Simulation summary

Compound & System & Theory & Remark & Result \\
\hline
tetragonal (P42/nmc) ZrO$_2$ co-doped with Y on 6.25% and Si on 3.12% of the cation sites, with compensating vacancies on 1.56% of the O sites & no applied stress, one SQS realization with cell contents Zr$_{29}$Y$_2$SiO$_{63}$ & r2SCAN+rVV10 & this method missed its lab check & mean static permittivity (at fixed strain) 36.2; lowest principal static permittivity (at fixed strain) 22.7; middle principal static permittivity (at fixed strain) 41.0; highest principal static permittivity (at fixed strain) 45.1 \\
HfO$_2$ (polar orthorhombic Pca2₁) doped with Ca on 6.25% of the cation sublattice and charge-balanced by vacancies on 3.12% of O sites & no applied stress, one SQS realization with cell contents Hf$_{30}$Ca$_2$O$_{62}$ & r²SCAN & - & mean static permittivity (at fixed strain) 21.3; static permittivity along the long axis a (at fixed strain) 19.2; static permittivity along b (at fixed strain) 22.2; static permittivity along the polar axis c (at fixed strain) 22.6 \\